Calculated properties

Q: What does optB86b-vdW on r2SCAN geometries give for Au on Nb's site in NbSi2 in P6222 (remark: not checked against measurements)?
A: The heat of solution of gold (references: bulk Au and bulk Nb) is 3.40 eV.

Task: estimate the PBEsol on r2SCAN geometries result for an extra Ag atom in amorphous Si3N4 (charge +2, Fermi level at mid-gap, mean over cells' lowest sites) (remark: not checked against measurements; a learned potential made the glass; charge or spin leaves the guest in some cells; the guest binds to a flaw of the glass in some cells).
Answer: insertion energy relative to bulk Ag 3.45 eV and E_sol (ref. free Ag atom) 0.36 eV

Task: estimate the PBEsol on r2SCAN geometries result for Nb on Si's site in Ni2Si in Pnma (remark: not checked against measurements).
Answer: heat of solution of niobium (references: bulk Nb and bulk Si) 2.01 eV

Task: estimate the PBEsol on r2SCAN geometries result for a vanadium dopant on a tantalum site in TaN (tantalum mononitride) in P-6m2 (remark: not checked against measurements).
Answer: heat of solution of vanadium (references: bulk V and bulk Ta) 0.24 eV

Task: estimate the RPBE on r2SCAN geometries result for osmium in an interstitial position (Os_i) in Mo2C (dimolybdenum carbide) in Pbcn (remark: not checked against measurements).
Answer: heat of solution of Os from bulk osmium 6.09 eV

Task: estimate the PBEsol on r2SCAN geometries result for a zinc dopant on a carbon site (Zn_C) in ZrC (zirconium monocarbide) in Fm-3m (chemical-potential range limited by precipitation of the pure elements or by vacancies forming spontaneously, without other compounds as competing phases) (remark: not checked against measurements).
Answer: Zn impurity formation energy in the Zr-rich limit, referenced to bulk Zn 2.00 eV and Zn impurity formation energy in the C-rich limit, referenced to bulk Zn 2.96 eV

Q: What does RPBE on r2SCAN geometries give for a magnesium dopant on a tungsten site (Mg_W) in WN (tungsten mononitride) in Pm-3m (chemical-potential range limited by precipitation of the pure elements or by vacancies forming spontaneously, without other compounds as competing phases) (remark: not checked against measurements)?
A: The Mg impurity formation energy in the W-rich limit, referenced to bulk Mg is 1.16 eV and the Mg impurity formation energy in the N-rich limit, referenced to bulk Mg is 0.68 eV.

Q: What does HSE06 on r2SCAN geometries give for one Sn atom incorporated in the a-SiC:H network with 42% H (charge state q = 0, lowest-energy site per supercell, averaged over supercells) (remark: not checked against measurements; the glass is a bond-switching model)?
A: The E_sol (ref. free Sn atom) is -1.12 eV.

Q: What does r2SCAN meta-GGA give for rhenium in an interstitial position (Re_i) in ZrSi2 (zirconium disilicide) in Cmcm (remark: not checked against measurements)?
A: The heat of solution of Re from bulk rhenium is 0.45 eV.

Task: estimate the RPBE on rescaled r2SCAN geometries result for I bound to a monovacancy in Mo (molybdenum) in Im-3m (I coordinated by 14 Mo, vacancy formation energy included, I referenced to gas-phase I2) (remark: not checked against measurements).
Answer: heat of solution without zero-point correction 3.66 eV and solution energy E_sol with r²SCAN ZPE 3.68 eV

Task: estimate the rev-vdW-DF2 on r2SCAN+rVV10 geometries result for one He atom in non-crystalline GeSe2 (most stable site in a single supercell, center 3.35 Å from the nearest unperturbed host atom, shortest guest–host distance d(He–Se) = 3.37 Å) (remark: not checked against measurements; a learned potential made the glass).
Answer: gas insertion energy E_ins (w.r.t. the free gas, negative for binding) -0.03 eV

Task: estimate the PBEsol on rescaled r2SCAN geometries result for nitrogen in an interstitial position (N_i) in NiSi2 (nickel disilicide) in Fm-3m (most favorable position, N surrounded by 2 Si and 1 Ni atoms, supplied by NH3 decomposition with H2 evolution) (remark: not checked against measurements).
Answer: heat of solution without zero-point correction 2.63 eV and solution energy E_sol with r²SCAN ZPE 2.24 eV

Task: estimate the PBEsol on rescaled r2SCAN geometries result for Cl bound to the P vacancy in MoP (molybdenum phosphide) in P-6m2 (Cl with 6 Mo and 2 P neighbors, including P vacancy formation, chemical potentials from gaseous Cl2 for Cl and the pure element for P) (remark: not checked against measurements).
Answer: heat of solution without zero-point correction 3.06 eV and solution energy E_sol with r²SCAN ZPE 3.09 eV

Q: What does r2SCAN meta-GGA give for Ni interstitial in a-As2Se3 (charge state q = 0, lowest-energy site per supercell, averaged over supercells) (remark: not checked against measurements; a learned potential made the glass; the guest binds to a flaw of the glass in some cells)?
A: The insertion energy relative to bulk Ni is -0.40 eV and the E_sol (ref. free Ni atom) is -4.99 eV.

Task: estimate the r2SCAN+rVV10 on r2SCAN geometries result for Mo interstitial in a-Al2SiO5 (q = +3, E_F = E_g/2 above the VBM, average of the lowest-energy sites of all cells) (remark: not checked against measurements; a learned potential made the glass).
Answer: insertion energy relative to bulk Mo 3.34 eV and E_sol (ref. free Mo atom) -2.65 eV

Task: estimate the RPBE on r2SCAN geometries result for a titanium dopant on a molybdenum site (Ti_Mo) in Mo3Si (trimolybdenum silicide) in Pm-3n (chemical-potential range limited by precipitation of the pure elements or by vacancies forming spontaneously, without other compounds as competing phases) (remark: not checked against measurements).
Answer: Ti impurity formation energy in the Mo-rich limit, referenced to bulk Ti -0.81 eV and Ti impurity formation energy in the Si-rich limit, referenced to bulk Ti -1.22 eV

Q: What does r2SCAN meta-GGA give for vanadium in an interstitial position in TiAlN2 in I41/amd (atomically ordered alloy) (remark: not checked against measurements; a lower, disordered structure isn't counted; it pushes an atom of Al off its site)?
A: The heat of solution of V from bulk vanadium is 8.43 eV.

Task: estimate the RPBE on r2SCAN geometries result for a substitutional cobalt atom (Co_Au) in Au (gold) in Fm-3m (remark: not checked against measurements).
Answer: heat of solution of Co from bulk cobalt 0.74 eV

Task: estimate the r2SCAN meta-GGA result for an iridium dopant on an aluminum site (Ir_Al) in ScAl in Pm-3m (chemical-potential range limited by precipitation of the pure elements or by vacancies forming spontaneously, without other compounds as competing phases) (remark: not checked against measurements).
Answer: Ir impurity formation energy in the Sc-rich limit, referenced to bulk Ir -2.30 eV and Ir impurity formation energy in the Al-rich limit, referenced to bulk Ir -1.32 eV

Q: What does RPBE on r2SCAN geometries give for a platinum dopant on a tantalum site (Pt_Ta) in Ta5N6 in P63/mcm (most stable of the symmetry-inequivalent sites) (remark: not checked against measurements)?
A: The heat of solution of platinum (references: bulk Pt and bulk Ta) is 4.17 eV.

Q: What does r2SCAN+rVV10 give for one H2 molecule in non-crystalline MgAl2O4 (most stable site in a single supercell, center 2.46 Å from the nearest unperturbed host atom, shortest guest–host distance d(H–O) = 2.40 Å) (remark: not checked against measurements; a learned potential made the glass)?
A: The gas insertion energy E_ins (w.r.t. the free gas, negative for binding) is 0.19 eV and the zero-point energy correction to the solution energy is 0.15 eV.

Q: What does optB86b-vdW on r2SCAN geometries give for a beryllium dopant on a carbon site (Be_C) in TaC (tantalum monocarbide) in Fm-3m (chemical-potential range limited by precipitation of the pure elements or by vacancies forming spontaneously, without other compounds as competing phases) (remark: not checked against measurements)?
A: The Be impurity formation energy in the Ta-rich limit, referenced to bulk Be is 1.26 eV and the Be impurity formation energy in the C-rich limit, referenced to bulk Be is 1.85 eV.

Q: What does RPBE on rescaled r2SCAN geometries give for boron in an interstitial position (B_i) in W (tungsten) in Pm-3n (most favorable site, B 7-fold coordinated to W, μ_B referenced to B2H6 consumed and H2 formed) (remark: the same calculation in r2SCAN missed its lab check on heats of solution)?
A: The heat of solution without zero-point correction is 1.88 eV and the solution energy E_sol with r²SCAN ZPE is 1.57 eV.

Q: What does optB86b-vdW on r2SCAN geometries give for Nb on Si's site in TaSi2 in P6222 (rich limits set by the pure elements or spontaneous vacancies, ignoring other compounds) (remark: not checked against measurements)?
A: The Nb impurity formation energy in the Ta-rich limit, referenced to bulk Nb is 1.28 eV and the Nb impurity formation energy in the Si-rich limit, referenced to bulk Nb is 1.96 eV.

Q: What does r2SCAN meta-GGA give for a hafnium dopant on an aluminum site (Hf_Al) in IrAl in Pm-3m (remark: not checked against measurements; the ideal crystal is unstable in this method)?
A: The heat of solution of hafnium (references: bulk Hf and bulk Al) is 0.75 eV.

Q: What does PBEsol on r2SCAN geometries give for an extra Mg atom in amorphous SrTiO3 (charge +2, Fermi level at mid-gap, mean over cells' lowest sites) (remark: not checked against measurements; a learned potential made the glass)?
A: The insertion energy relative to bulk Mg is -3.07 eV and the E_sol (ref. free Mg atom) is -4.79 eV.

Task: estimate the r2SCAN on rescaled RPBE geometries result for C bound to a monovacancy in Co (cobalt) in P63/mmc (FM, C with 5 Co neighbors, vacancy formation energy included, C chemical potential from CH4/H2) (remark: not checked against measurements; this functional tends to overestimate metals' moments).
Answer: heat of solution without zero-point correction 4.01 eV and solution energy including RPBE zero-point energy 3.44 eV

Task: estimate the r2SCAN+rVV10 on r2SCAN geometries result for Co interstitial in a-Zr2Al2O7 (q = +3, E_F = E_g/2 above the VBM, average of the lowest-energy sites of all cells) (remark: not checked against measurements; a learned potential made the glass).
Answer: insertion energy relative to bulk Co 1.85 eV and E_sol (ref. free Co atom) -3.04 eV

Q: What does DD-PBE0 on r2SCAN geometries give for an extra Ta atom in fluorosilicate glass (SiOF) with 7% F (charge 0, mean over cells' lowest sites) (remark: not checked against measurements; the glass is a bond-switching model)?
A: The E_sol (ref. free Ta atom) is -3.25 eV.

Task: estimate the PBEsol on r2SCAN geometries result for interstitial Zn in Ta2C in P-3m1 (remark: not checked against measurements).
Answer: heat of solution of Zn from bulk zinc 4.48 eV

Q: What does r2SCAN meta-GGA give for interstitial Mg in TiB2 in P6/mmm (remark: not checked against measurements; may not be converged with the cell's size; it pushes an atom of B off its site)?
A: The heat of solution of Mg from bulk magnesium is 11.94 eV.

Q: What does PBEsol on r2SCAN geometries give for Mo on Al's site in Ru2Al3 in I4/mmm (the lowest of the inequivalent sites, rich limits set by the pure elements or spontaneous vacancies, ignoring other compounds) (remark: not checked against measurements)?
A: The Mo impurity formation energy in the Ru-rich limit, referenced to bulk Mo is 0.05 eV and the Mo impurity formation energy in the Al-rich limit, referenced to bulk Mo is 1.17 eV.